{"compound": "L12 Pd₃Sn", "method": "r2SCAN + Boltzmann transport with electron-phonon scattering", "remark": "this method missed its lab check", "electron-phonon resistivity ρe-ph at T = 295 K [μΩ-cm]": 24.1, "carrier mean free path of the electrons at 295 K, as the ρλ product over the electron-phonon resistivity [nm]": 18.8}
{"compound": "ZrCuSi2", "space_group": "P4/nmm", "method": "r2SCAN + Boltzmann transport with electron-phonon scattering", "remark": "this method missed its lab check", "ρph along the a axis at 295 K [μΩ-cm]": 19.1, "phonon-limited electrical resistivity along c at 295 K [μΩ-cm]": 34.8, "phonon-limited electrical resistivity at 295 K from the direction-averaged conductivity [μΩ-cm]": 22.4, "carrier mean free path of the electrons at 295 K, as the ρλ product over the electron-phonon resistivity [nm]": 6.81}
{"compound": "Al3Ni", "space_group": "Pnma", "method": "RPBE + Boltzmann transport", "remark": "the same calculation in r2SCAN missed its lab check", "ρph along the a axis at 295 K [μΩ-cm]": 15.2, "ρb(295 K), phonon-limited [μΩ-cm]": 11.8, "phonon-limited electrical resistivity along c at 295 K [μΩ-cm]": 14.9, "direction-averaged phonon-limited resistivity at 295 K [μΩ-cm]": 13.8}
{"compound": "hexagonal NbB₂", "method": "PBEsol + Boltzmann transport with electron-phonon scattering", "remark": "the same calculation in r2SCAN missed its lab check", "ρph along the a axis at 295 K [μΩ-cm]": 8.46, "phonon-limited electrical resistivity along c at 295 K [μΩ-cm]": 8.21, "phonon-limited electrical resistivity at 295 K from the direction-averaged conductivity [μΩ-cm]": 8.37, "carrier mean free path of the electrons at 295 K, as the ρλ product over the electron-phonon resistivity [nm]": 7.20}
{"compound": "Li₂AuIn", "space_group": "#216", "method": "PBEsol + Boltzmann transport", "remark": "the same calculation in r2SCAN missed its lab check", "electron-phonon resistivity ρe-ph at T = 295 K [μΩ-cm]": 8.70, "electron-phonon resistivity ρe-ph at T = 373 K [μΩ-cm]": 11.2, "electron-phonon resistivity ρe-ph at T = 673 K [μΩ-cm]": 20.6}
{"compound": "Hf₂Si", "space_group": "#140", "method": "r2SCAN + Boltzmann transport with electron-phonon scattering", "remark": "this method missed its lab check", "ρph along the a axis at 295 K [μΩ-cm]": 33.3, "phonon-limited electrical resistivity along c at 295 K [μΩ-cm]": 13.5, "phonon-limited electrical resistivity at 295 K from the direction-averaged conductivity [μΩ-cm]": 22.4, "carrier mean free path of the electrons at 295 K, as the ρλ product over the electron-phonon resistivity [nm]": 9.25}
{"compound": "YNi4B", "space_group": "P6/mmm", "method": "r2SCAN + Boltzmann transport", "remark": "this method missed its lab check", "ρph along the a axis at 295 K [μΩ-cm]": 28.5, "phonon-limited electrical resistivity along c at 295 K [μΩ-cm]": 9.84, "direction-averaged phonon-limited resistivity at 295 K [μΩ-cm]": 17.4}
{"compound": "LiNi₂Si", "space_group": "#225", "method": "r2SCAN + Boltzmann transport with electron-phonon scattering", "remark": "this method missed its lab check", "electron-phonon resistivity ρe-ph at T = 295 K [μΩ-cm]": 6.27, "carrier mean free path of the electrons at 295 K, as the ρλ product over the electron-phonon resistivity [nm]": 10.1}
{"compound": "hcp Sr", "space_group": "#194", "method": "PBEsol + Boltzmann transport with electron-phonon scattering", "remark": "may not be converged", "ρph along the a axis at 295 K [μΩ-cm]": 27.2, "phonon-limited electrical resistivity along c at 295 K [μΩ-cm]": 27.3, "phonon-limited electrical resistivity at 295 K from the direction-averaged conductivity [μΩ-cm]": 27.2, "carrier mean free path of the electrons at 295 K, as the ρλ product over the electron-phonon resistivity [nm]": 13.0}
{"compound": "tetragonal Pt₂Si", "method": "RPBE + Boltzmann transport with electron-phonon scattering", "remark": "the same calculation in r2SCAN missed its lab check", "ρph along the a axis at 295 K [μΩ-cm]": 5.23, "phonon-limited electrical resistivity along c at 295 K [μΩ-cm]": 3.76, "phonon-limited electrical resistivity at 295 K from the direction-averaged conductivity [μΩ-cm]": 4.63, "carrier mean free path of the electrons at 295 K, as the ρλ product over the electron-phonon resistivity [nm]": 27.9}
{"compound": "Cu2TiAl", "space_group": "Fm-3m", "method": "PBEsol + Boltzmann transport with electron-phonon scattering", "remark": "the same calculation in r2SCAN missed its lab check", "electron-phonon resistivity ρe-ph at T = 295 K [μΩ-cm]": 16.2, "carrier mean free path of the electrons at 295 K, as the ρλ product over the electron-phonon resistivity [nm]": 6.99}
{"compound": "ScNi4Sn", "space_group": "F-43m", "method": "r2SCAN + Boltzmann transport with electron-phonon scattering", "remark": "this method missed its lab check", "electron-phonon resistivity ρe-ph at T = 295 K [μΩ-cm]": 50.3, "carrier mean free path of the electrons at 295 K, as the ρλ product over the electron-phonon resistivity [nm]": 2.96}
{"compound": "YNi₂Si₂", "space_group": "#139", "method": "r2SCAN + spin-orbit coupling + Boltzmann transport", "remark": "the same calculation in r2SCAN missed its lab check", "ρph along the a axis at 295 K [μΩ-cm]": 21.1, "phonon-limited electrical resistivity along c at 295 K [μΩ-cm]": 11.8, "direction-averaged phonon-limited resistivity at 295 K [μΩ-cm]": 16.7}
{"compound": "MoSi2-type Zr₂Pd", "method": "RPBE + Boltzmann transport with electron-phonon scattering", "remark": "the same calculation in r2SCAN missed its lab check", "ρph along the a axis at 295 K [μΩ-cm]": 20.9, "phonon-limited electrical resistivity along c at 295 K [μΩ-cm]": 24.3, "phonon-limited electrical resistivity at 295 K from the direction-averaged conductivity [μΩ-cm]": 21.9, "carrier mean free path of the electrons at 295 K, as the ρλ product over the electron-phonon resistivity [nm]": 5.93}
{"compound": "WC-type NbN", "space_group": "P-6m2", "method": "PBEsol + Boltzmann transport with electron-phonon scattering", "remark": "the same calculation in r2SCAN missed its lab check", "ρph along the a axis at 295 K [μΩ-cm]": 27.0, "phonon-limited electrical resistivity along c at 295 K [μΩ-cm]": 37.7, "phonon-limited electrical resistivity at 295 K from the direction-averaged conductivity [μΩ-cm]": 29.8, "carrier mean free path of the electrons at 295 K, as the ρλ product over the electron-phonon resistivity [nm]": 18.8}
{"compound": "LaNi₂Si", "space_group": "#166", "method": "r2SCAN + Boltzmann transport", "remark": "this method missed its lab check", "ρph along the a axis at 295 K [μΩ-cm]": 12.2, "phonon-limited electrical resistivity along c at 295 K [μΩ-cm]": 47.0, "direction-averaged phonon-limited resistivity at 295 K [μΩ-cm]": 16.2}
{"compound": "Mg", "space_group": "#229", "method": "r2SCAN + Boltzmann transport with electron-phonon scattering", "remark": "the lattice has imaginary phonons at 295 K in one or more functionals; the phonons aren't converged", "electron-phonon resistivity ρe-ph at T = 295 K [μΩ-cm]": 6.10, "carrier mean free path of the electrons at 295 K, as the ρλ product over the electron-phonon resistivity [nm]": 14.9}
{"compound": "TaB", "space_group": "#63", "system": "c < a < b setting", "method": "PBEsol + Boltzmann transport with electron-phonon scattering", "remark": "the same calculation in r2SCAN missed its lab check", "ρph along the a axis at 295 K [μΩ-cm]": 10.8, "ρb(295 K), phonon-limited [μΩ-cm]": 7.63, "phonon-limited electrical resistivity along c at 295 K [μΩ-cm]": 7.29, "phonon-limited electrical resistivity at 295 K from the direction-averaged conductivity [μΩ-cm]": 8.32, "carrier mean free path of the electrons at 295 K, as the ρλ product over the electron-phonon resistivity [nm]": 17.0}
{"compound": "L12 NbRh₃", "method": "r2SCAN + spin-orbit coupling + Boltzmann transport", "remark": "the same calculation in r2SCAN missed its lab check", "electron-phonon resistivity ρe-ph at T = 295 K [μΩ-cm]": 8.59, "electron-phonon resistivity ρe-ph at T = 373 K [μΩ-cm]": 11.1, "electron-phonon resistivity ρe-ph at T = 673 K [μΩ-cm]": 20.8}
{"compound": "TaPd", "space_group": "#129", "method": "RPBE + Boltzmann transport with electron-phonon scattering", "remark": "the same calculation in r2SCAN missed its lab check", "ρph along the a axis at 295 K [μΩ-cm]": 13.2, "phonon-limited electrical resistivity along c at 295 K [μΩ-cm]": 26.1, "phonon-limited electrical resistivity at 295 K from the direction-averaged conductivity [μΩ-cm]": 15.8, "carrier mean free path of the electrons at 295 K, as the ρλ product over the electron-phonon resistivity [nm]": 7.65}
{"compound": "Hf₂Zn", "space_group": "#139", "method": "PBEsol + Boltzmann transport with electron-phonon scattering", "remark": "the same calculation in r2SCAN missed its lab check", "ρph along the a axis at 295 K [μΩ-cm]": 27.1, "phonon-limited electrical resistivity along c at 295 K [μΩ-cm]": 46.8, "phonon-limited electrical resistivity at 295 K from the direction-averaged conductivity [μΩ-cm]": 31.5, "carrier mean free path of the electrons at 295 K, as the ρλ product over the electron-phonon resistivity [nm]": 3.88}
{"compound": "Pt₅AlP", "space_group": "#123", "method": "r2SCAN + Boltzmann transport with electron-phonon scattering", "remark": "this method missed its lab check", "ρph along the a axis at 295 K [μΩ-cm]": 24.8, "phonon-limited electrical resistivity along c at 295 K [μΩ-cm]": 15.8, "phonon-limited electrical resistivity at 295 K from the direction-averaged conductivity [μΩ-cm]": 20.8, "carrier mean free path of the electrons at 295 K, as the ρλ product over the electron-phonon resistivity [nm]": 18.8}
{"compound": "NiAs-type NiSb", "method": "r2SCAN + Boltzmann transport with electron-phonon scattering", "remark": "this method missed its lab check", "ρph along the a axis at 295 K [μΩ-cm]": 7.62, "phonon-limited electrical resistivity along c at 295 K [μΩ-cm]": 9.86, "phonon-limited electrical resistivity at 295 K from the direction-averaged conductivity [μΩ-cm]": 8.25, "carrier mean free path of the electrons at 295 K, as the ρλ product over the electron-phonon resistivity [nm]": 12.2}
{"compound": "Li₂RhAl", "space_group": "#216", "method": "r2SCAN + Boltzmann transport", "remark": "this method missed its lab check", "electron-phonon resistivity ρe-ph at T = 295 K [μΩ-cm]": 7.36, "electron-phonon resistivity ρe-ph at T = 373 K [μΩ-cm]": 9.64, "electron-phonon resistivity ρe-ph at T = 673 K [μΩ-cm]": 18.3}
{"compound": "CrB-type VB", "space_group": "#63", "system": "c < a < b setting", "method": "r2SCAN + Boltzmann transport with electron-phonon scattering", "remark": "this method missed its lab check", "ρph along the a axis at 295 K [μΩ-cm]": 13.2, "ρb(295 K), phonon-limited [μΩ-cm]": 8.67, "phonon-limited electrical resistivity along c at 295 K [μΩ-cm]": 8.83, "phonon-limited electrical resistivity at 295 K from the direction-averaged conductivity [μΩ-cm]": 9.85, "carrier mean free path of the electrons at 295 K, as the ρλ product over the electron-phonon resistivity [nm]": 13.6}
{"compound": "epsilon-NiIn", "space_group": "P6/mmm", "method": "r2SCAN + spin-orbit coupling + Boltzmann transport", "remark": "the same calculation in r2SCAN missed its lab check", "ρph along the a axis at 295 K [μΩ-cm]": 25.5, "phonon-limited electrical resistivity along c at 295 K [μΩ-cm]": 3.55, "direction-averaged phonon-limited resistivity at 295 K [μΩ-cm]": 8.33}
{"compound": "B2 ScIr", "method": "r2SCAN + Boltzmann transport with electron-phonon scattering", "remark": "this method missed its lab check; may not be converged", "electron-phonon resistivity ρe-ph at T = 295 K [μΩ-cm]": 3.17, "carrier mean free path of the electrons at 295 K, as the ρλ product over the electron-phonon resistivity [nm]": 93.6}
{"compound": "SrCu₂Ga", "space_group": "#166", "method": "PBEsol + Boltzmann transport", "remark": "the same calculation in r2SCAN missed its lab check", "ρph along the a axis at 295 K [μΩ-cm]": 9.59, "phonon-limited electrical resistivity along c at 295 K [μΩ-cm]": 63.6, "direction-averaged phonon-limited resistivity at 295 K [μΩ-cm]": 13.4}
{"compound": "epsilon-Au₃In", "system": "axes labelled so that a is shorter than b", "method": "PBEsol + Boltzmann transport", "remark": "the same calculation in r2SCAN missed its lab check", "ρph along the a axis at 295 K [μΩ-cm]": 7.38, "ρb(295 K), phonon-limited [μΩ-cm]": 10.2, "phonon-limited electrical resistivity along c at 295 K [μΩ-cm]": 10.6, "direction-averaged phonon-limited resistivity at 295 K [μΩ-cm]": 9.15}
{"compound": "B1 LuS", "method": "r2SCAN + Boltzmann transport", "remark": "this method missed its lab check; the phonons aren't converged; the mean free path is too short for Boltzmann transport to be reliable", "electron-phonon resistivity ρe-ph at T = 295 K [μΩ-cm]": 26.2, "electron-phonon resistivity ρe-ph at T = 373 K [μΩ-cm]": 33.4, "electron-phonon resistivity ρe-ph at T = 673 K [μΩ-cm]": 59.6}
{"compound": "Sc2RuIn", "space_group": "P4/mmm", "method": "PBEsol + Boltzmann transport with electron-phonon scattering", "remark": "the same calculation in r2SCAN missed its lab check", "ρph along the a axis at 295 K [μΩ-cm]": 17.1, "phonon-limited electrical resistivity along c at 295 K [μΩ-cm]": 9.66, "phonon-limited electrical resistivity at 295 K from the direction-averaged conductivity [μΩ-cm]": 13.6, "carrier mean free path of the electrons at 295 K, as the ρλ product over the electron-phonon resistivity [nm]": 12.4}
{"compound": "Cu2ScAl", "space_group": "Fm-3m", "method": "RPBE + Boltzmann transport", "remark": "the same calculation in r2SCAN missed its lab check", "electron-phonon resistivity ρe-ph at T = 295 K [μΩ-cm]": 14.9, "electron-phonon resistivity ρe-ph at T = 373 K [μΩ-cm]": 19.1, "electron-phonon resistivity ρe-ph at T = 673 K [μΩ-cm]": 35.0}